First-principles data

Compound, Symmetry, System, Functional, Remark, Result
Zr3S2, Fmmm, -, r2SCAN, -, unit cell dimension a 5.046 Å; b 5.048 Å; lattice parameter c 15.28 Å; mass density 5.764 g/cm^3; nearest-neighbor distance averaged over all atoms 2.640 Å; average distance from S to its 5 nearest neighbors 2.641 Å
triclinic MnHgC₄N₄Se₄, "P1, triclinic", "sulfur incorporated on the selenium sublattice (SSe), 1 in 8", PBEsol+DMFT, -, largest long-lived d-shell local moment in the paramagnetic state 4.708 Bohr magnetons; maximum equal-time d-shell moment 4.740 Bohr magnetons
orthorhombic Cd₂HgSe₂Te, "Imm2, orthorhombic", -, PET-OMAD-S (machine-learned potential), -, formation energy -0.39 eV per atom
SbS2, C2/m, "Bi substituting for Sb (site 2 of 2), 1 in 12", GAM, doubtful: it includes the strain energy of another functional's geometry, ΔE_sub -0.17 eV
Cd5HgTe6, P31m, -, vdW-DF-cx, -, reciprocal of the direction-averaged inverse hole effective mass 0.130 m_0
gamma-MoC, P-6m2, -, r2SCAN, -, V/N 10.3 A^3/atom
(010) orthorhombic Mg₂Y₂Cu surface, "Ibam, orthorhombic", 13.5 Å film, HSE06, -, electronic density of states near the Fermi level (within about 0.2 eV) 0.724 states/eV per atom
(101) tetragonal Ba₈Mg surface, "I4/mmm, tetragonal", 9.0 Å film, PBEsol, -, E_vac − E_F 2.37 eV
Y5InTe4, -, "(001) film, about 9 Å thick (on the ordered crystal's own axes)", r2SCAN, -, E_vac − E_F 3.14 eV
monoclinic In₂Al₂N₃P, "Pm, monoclinic", "carbon incorporated on the nitrogen sublattice (CN) (site 1 of 3), 1 in 12", HSE06, doubtful: it includes the strain energy of another functional's geometry, ΔE_sub 2.32 eV
monoclinic Ca₄Mg, "Cc, monoclinic", "neutral vacancy on the magnesium sublattice (VMg), 30-atom cell, Ca-rich", r2SCAN+D3(BJ), doubtful: it includes the strain energy of another functional's geometry, formation energy E_f 0.68 eV
tetragonal RbCuMnS₂, "I4̄m2, tetragonal", -, r2SCAN, -, net magnetic moment μ 1.00 μB per atom